Simulation summary

compound  symmetry  case  method  remark  result
the gas-phase protolysis MoO(OH)3Cl + H2O → MoO(OH)4 + HCl  -  -  transition-state theory with Eckart tunneling on PW6B95-D3(BJ)//ωB97X-D3(BJ)  the same calculation in ωB97M-V missed its lab check on rates  log10 rate constant (cm3 molecule-1 s-1, 100 °C, high-P limit) -15.8; log10 rate constant (cm3 molecule-1 s-1, 200 °C, high-P limit) -15.4; log10 rate constant (cm3 molecule-1 s-1, 300 °C, high-P limit) -15.1; log10 rate constant (cm3 molecule-1 s-1, 400 °C, high-P limit) -14.8
hydroxylated (001) face of monoclinic-phase HfO2 bearing 7.6 bridging OH groups per square nanometer  -  surface Hf atom (bonded to 6 O, and to N of the adsorbate; 1.0 Å below the adsorbate-free surface's top heavy atom; one of 2 alike) beside the adsorbed product of the step O-H* + ZrCp(NMe2)3 → O-Zr(C5H5)(NMe2)2* + HNMe2, coverage 0.95 × 10¹⁴ cm⁻²  HSE06 ΔSCF on r2SCAN+rVV10 geometries  its lab check passed, but had no case like this; its calibration, in a metal, may not carry over; the product may have lower forms; less sure for a transition metal in a compound  Hf 4f7/2 BE (vs. E_vac of the adsorbate-free surface, one-point calibration to experiment) 21.49 eV
TaH3(CH3O)2 + SiH4 → TaH4(CH3O) + SiH3OCH3 (gas-phase ligand exchange)  -  -  transition-state theory with Eckart tunneling on PBE0-D3(BJ)//ωB97X-D3(BJ)  not checked against measurements; in ωB97M-V at 300 °C it's limited by the products' separation, so only an upper bound  log10 rate constant (cm3 molecule-1 s-1, 100 °C, high-P limit) -25.8; log10 rate constant (cm3 molecule-1 s-1, 200 °C, high-P limit) -21.9; log10 rate constant (cm3 molecule-1 s-1, 300 °C, high-P limit) -19.4; log10 rate constant (cm3 molecule-1 s-1, 400 °C, high-P limit) -17.9
cubic titanium nitride (TiN)  No. 225  Cd_i defect  optB86b-vdW on r2SCAN geometries  not checked against measurements; it pushes an atom of Ti off its site  E_sol(Cd) vs. bulk Cd 14.05 eV
Ir/Ag(100), single adatom at a close-packed step  -  -  r2SCAN+rVV10  the adatom is metastable, as it's lower once it enters or rearranges the surface  E(step foot) − E(terrace) -0.503 eV
amorphous multicomponent oxide with In, Ga and Zn cations in a mole ratio of 1:2:1  -  Zn atom (with a share of the trapped electrons; neighbours O at 1.91, 2.16 and 2.23 Å; nearest metal Ga at 2.35 Å; 2.37 Å from the defect) at interstitial H (charge -1; as a hydroxyl; nearest metals Ga at 2.2 Å, Zn at 2.4 Å, Zn at 2.5 Å, Ga at 2.5 Å and Zn at 2.6 Å)  DFT (r2SCAN)  a learned potential made the glass; metals trap two of the electrons, and in HSE06 such forms are almost never as stable as charge +1; includes a lasting rearrangement of the glass  defect-induced increase in the s-electron population of the atom's sphere 0.10
MFM capacitor at 0 V (ferroelectric: tetragonal P4mm PbZr0.5Ti0.5O3 (001), both electrodes: Ni (001))  -  16 cation planes thick, ending in (Zr,Ti)O2 below and PbO above, ordered alloy, fcc Ni strained to fit the film, single domain, polarized away from the top interface, at the interface that the polarization points toward  r2SCAN+rVV10  not checked against measurements; an interface reacted  distance between the film's outermost cation plane and the first electrode plane 1.91 Å; intralayer buckling of the electrode's 1st layer 0.58 Å; Q_Bader/A of the electrode's nearer half -0.19 e/nm²; mean magnetic moment in the electrode's first plane 0.68 μB; average atoms-in-molecules (AIM) charge q(O) of the film's outermost oxygen -1.26 e; furthest extent of the film's oxygen beyond its last cation layer towards the electrode -0.21 Å
gas-phase dissociative electron attachment e⁻ + PtMe3(NH2) → PtMe3⁻ + NH2  -  -  PBE0-D3(BJ)//ωB97X-D3(BJ)  not checked against measurements  thermochemical threshold at 0 K 0.64 eV
amorphous Y2O3 network  -  one He atom, at one cell's bottleneck, in a ring of 3 Y and 3 O atoms, centred 1.92 Å from the nearest atom of the undisturbed glass, closest contact He to O 2.08 Å, at the transition state  r2SCAN+rVV10  a learned potential made the glass; bonds of the glass change  harmonic wavenumber ν̃ of the highest-frequency guest mode in a rigid glass matrix 790 1/cm; 2nd highest harmonic eigenfrequency of the guest with the glass immobilised 570 1/cm
InGaZnO4 quenched into the amorphous state at 3 K ps⁻¹  -  O atom (bonded to 3 Ga; 3.31 Å from the defect) at an O vacancy (charge +2; the missing O was bonded to 1 In and 1 Ga; nearest metals In at 2.3 Å, Zn at 2.9 Å, Ga at 3.1 Å, In at 3.2 Å and In at 3.3 Å)  LAK on r2SCAN geometries  such values missed their lab check; a learned potential made the glass; includes a lasting rearrangement of the glass  ¹⁷O quadrupolar coupling constant C_Q 4.09 MHz
hexagonal lanthanum oxide  -  (O_i–H_i) defect complex, defect charge +1, O site with CN = 6, C1 point symmetry  PBEsol at r2SCAN's lattice  -  H–O bond length at the defect 0.992 Å; H...O separation between the hydrogen of the defect and the closest acceptor it points towards 1.997 Å; d(O–O) at the defect 1.458 Å
Ga3AlP4  P-43m  Mn on Al's site, an ordered alloy  DFT (r2SCAN)  -  dNN(Mn–P) at q = +1 2.32 Å; Mn displacement from the ideal lattice site, charge state +1 0.05 Å; dNN(Mn–P) at q = 0 2.36 Å; Mn displacement from the ideal lattice site, charge state 0 0.00 Å; dNN(Mn–P) at q = -1 2.40 Å; Mn displacement from the ideal lattice site, charge state -1 0.00 Å
cubic BAs  F-43m  As on B's site next to Be on B's site, charge -1  DFT (r2SCAN)  such values missed their lab check, which had only other elements; one k-point can split like atoms by about 0.3 eV  initial-state EB(defective) − EB(pristine) for B 1s, averaged over 2 atoms 3.8 Å from the defect center -0.38 eV; initial-state B 1s core-level binding energy shift relative to the pristine crystal, averaged over 2 atoms at 4.5 Å from the defect center (lower value of 2 inequivalent site types at that distance) -0.38 eV; boron 1s initial-state chemical shift in binding energy, referenced to the perfect lattice and averaged over the 2 atoms in the higher-valued of 2 distinct sets lying 4.5 Å from the centre of the defect -0.15 eV; boron 1s initial-state core-level shift (CLS) in binding energy with respect to the pristine crystal, for the one atom with the lower value among 2 inequivalent types 5.1 Å from the center of the defect -0.40 eV; B 1s BE(defective) − BE(pristine), initial state only, single atom, higher-valued of 2 kinds of site at 5.1 Å from the defect centre -0.17 eV
SiH2I2 adsorbed on the Ni/Si-terminated (111) surface of NiSi at an acetylacetonate precoverage of 1.9 nm⁻²  -  1.54 nm² cell, acac: acetylacetonate  r2SCAN+rVV10//rev-vdW-DF2  the same calculation in rev-vdW-DF2 missed its lab check on clean surfaces  Ead (negative = bound) -0.67 eV
HfO2/Si(001)  -  Si atom (bonded to 2 O at 1.63 to 1.64 Å and 2 Si at 2.33 Å; bonded to the added O; 0.6 Å into the Si from the interface) at a Si dangling bond (backed by two Si and one O) with added OH (charge 0; 0.4 Å into the amorphous HfO2 from the interface) in a stack  r2SCAN ΔSCF on HSE06 geometries  atoms' shifts narrowly missed their lab check; one small model of the interface; the frozen core made Si's shifts 12% too large in test molecules  Si 2p core-level shift (CLS) referenced to the same atom in the defect-free cell 0.43 eV
ordered Hf0.5Zr0.5O2  No. 7  Ta_Hf defect, spin-polarized, total moment 1 μB at charge state -2 and 0 μB at charge state -3  hybrid DFT (HSE06)  one charge is never the lowest (negative U); the carrier changes its orbital on the way; from an extrapolated curve; such barriers missed their lab check, and real ones can be far lower  classical electron capture barrier at charge -2 from the configuration coordinate diagram 0.17 eV
amorphous indium gallium oxide with an atomic In:Ga ratio of 2:1  -  In atom (bonded to 5 O; 2.69 Å from the defect) at an O vacancy holding two H (charge +2; as one H on metal and a hydroxyl; the missing O was bonded to 4 In; nearest metals In at 2.1 Å, In at 2.2 Å, In at 2.5 Å, In at 2.6 Å and Ga at 3.6 Å)  LAK on r2SCAN geometries  such values missed their lab check, which had only other elements; a learned potential made the glass  indium-115 quadrupolar coupling C_Q -164 MHz
a Ge vacancy near the interface of GeO2 on Ge(001)  -  3.5 Å into the Ge from interface 1, at a site bonded to 4 Ge  hybrid DFT (HSE06)  one site in one model  net spin magnetic moment in charge state 0 0.00 μ_B; nearest Ge–Ge spacing across the vacancy for q = 0 2.89 Å
cyclo[C(CH3)(SiCl3)CHCHCHCH] adsorbed on Sc/Si-terminated ScSi(010) (axes c < a < b)  -  -  rev-vdW-DF2  this method missed its lab check; some starts fell apart, so it may be short-lived  Ead (negative = bound) -1.48 eV; formation energy with CH4(g), SiH4(g), HCl(g) and H2(g) as reference species 2.55 eV
OH-terminated amorphous SiO2 (4.1 OH nm⁻²)  -  band of the Si-O stretch of O bonded to Hf and Si (the higher in wavenumber of 2 such; one mode per cell) at the reacting site after the step (O)2Hf(NEtMe)2* + H2O → (O)2Hf(NEtMe)(OH)* + HNEtMe (earlier: Hf(NEtMe)4 binds at O-H and loses NEtMe as HNEtMe, then the grafted group loses NEtMe as HNEtMe to another O-H), cell area 1.5 nm²  DFT (PBEsol)  one small patch, and a learned potential made the glass; the product may have lower forms  average length of the bonds undergoing the stretching vibration 1.614 Å
ZrO2:(Si,Ti) in the polar Pca2₁ phase, on 3.12% and 3.12% of cation sites respectively  -  no applied stress, one SQS realization with cell contents Zr30SiTiO64  DFT (r2SCAN)  not checked against measurements; the polar phase is strongly distorted  bulk modulus K (VRH) 193 GPa; shear modulus (Voigt–Reuss–Hill average) 75 GPa
interstitial F near the interface of amorphous HfO2 on amorphous In3GaZn2O8  -  0.6 Å into the amorphous HfO2 from interface 2, bonded to 1 Hf at charge +1, bonded to 2 Hf at charge -1  TASK  one site in one model; includes a wider rearrangement of the stack; involves a charge at which the stack's own anions bond to each other; not converged with the cell's size; the same calculation in HSE06 missed its lab check  effective correlation energy U (negative for negative-U behavior), charge state 0 -0.14 eV
wurtzite gallium nitride  No. 186  (Va_Ga–Cd_Ga) defect complex, total magnetic moment 2 μB for q = 0 and 3 μB for q = -1, metastable configuration at q = 0  hybrid DFT (HSE06)  the same atoms are lower as another defect; may be a broken-symmetry spin state; the spin is unsure  offset ΔQ of the potential energy curve minima for charge states 0 and -1 1.74 amu^½ Å; largest single-atom relaxation between charge states 0 and -1 0.17 Å
normal Al-O bond in the near-interface region of SiO2 on the polar faces of Al0.25Ga0.75N  -  0.1 Å into the amorphous SiO2 from interface 1, the metal face, (0001), of Al0.25Ga0.75N against SiO2, total charge 0, reaction: Al-O + H2 → Al-H + H-O  hybrid DFT (HSE06)  one path at one site in one model; not checked against measurements  ETS relative to neutral site + H2(g) 0.73 eV; energy of the reaction-path end point relative to the neutral site and H2 at infinite separation 0.62 eV
zinc-blende GaAs  F-43m  interstitial B, charge -1  DFT (r2SCAN)  -  B self-force constant along the softest principal axis 11.4 eV/Å²; on-site force constant of B along the intermediate principal axis 14.8 eV/Å²; on-site spring constant k_max of boron in the direction of greatest stiffness 16.6 eV/Å²
monoclinic zirconia  No. 14  Ru_Zr defect, q = -3, S = 1/2, approximately C1 symmetry  hybrid DFT (HSE06)  this charge is never the stable one  total spin-up minus spin-down population of the O atoms 0.12 electrons; total spin-up minus spin-down population of the Ru atoms 0.93 electrons; total spin-up minus spin-down population of the Zr atoms -0.05 electrons
an O vacancy in amorphous In-Ta oxide (In:Ta = 5:1)  -  -  DFT (r2SCAN)  a learned potential made the glass; not checked against measurements; the RPA puts such levels lower in energy; single trapped electrons weren't searched, and may be lower in hybrids; at some sites another trap is over 1 eV lower  site-to-site spread (SD) of the +2/0 CTL, both charge states held at one site 0.33 eV
germanium vacancy close to the interface between SiO2 and Si0.5Ge0.5(001) strained to the Si lattice constant  -  4.9 Å into Si0.5Ge0.5 from interface no. 2, site having 2 Ge and 2 Si atoms as bonding partners  DFT (r2SCAN)  one site in one model; shallow levels aren't counted; a nearby site is lower; a lower state of another sort isn't counted; the defect moves or rebonds away from this site  equilibrium charge state with EF = E_VBM of Si0.5Ge0.5 -1 e; stable charge state for the Fermi level at the Si0.5Ge0.5 conduction band minimum -2 e
Si(OSiH3)(OH)2–OH + H2O (aqueous Si–O cleavage assisted by H3PO4, SiO2 cluster model)  -  extra explicit waters: 3, etchant: 1 M, mechanism: associative  LC-ωPBE-D3(BJ)/SMD//B3LYP-D4  this method missed its lab check; in ωB97M-V/SMD it lies below a neighboring minimum, so is no barrier from that side  relative Gibbs energy of TS1 (Si-O bond forming and H transfer, 25 °C, separated reactants taken as zero) 65.9 kJ/mol; Gibbs free energy ΔG at 25 °C of the second transition state, involving cleavage of the Si–O bond and 2 hydrogen transfers, referenced to infinitely separated reactants 74.3 kJ/mol
wurtzite AlN  P63mc  Na on Al's site, charge -1, spin 1/2, about Cs symmetry, nucleus: Al with 4 N at 1.87 to 1.88 Å, 1.88 Å from the atom with the most spin, mean of 2 alike  r2SCAN on HSE06 geometries  the isotropic part lacks core polarization  isotropic hyperfine parameter a for ²⁷Al -27.4 MHz; axial part b of the aluminum-27 hyperfine interaction (A∥ = A_iso + 2b) 0.71 MHz
the reaction Rh(C2H4)2(acac)* → Rh(CH3C(O)CHC(CH2)O)(C2H4)2* + H* on Rh(111) precovered with 10.2 H per nm²  -  1.57 nm² cell, acac: acetylacetonate  optB88-vdW//rev-vdW-DF2  the same calculation in rev-vdW-DF2 missed its lab check on clean surfaces' barriers  ETS − EIS, with the adsorbed reactant as initial state 0.61 eV; TS energy shift, covered minus clean surface, gas-referenced 0.38 eV
Si_2Ge≡Ge• dangling bond with added Cl, near the SiO2/relaxed Si0.25Ge0.75(001) interface  -  Si0.25Ge0.75 side of interface 1, d = 0.9 Å  DFT (r2SCAN)  one site in one model; the site was built around H, so may be tight; a lower structure may be missing; not checked against measurements  E_pass (vs. Cl2 molecules, EF at Si0.25Ge0.75 midgap, exothermic if negative) -2.05 eV; passivation energy E_pass (HCl in, 1/2 H2 out, negative = exothermic) at midgap Fermi level of Si0.25Ge0.75 -1.08 eV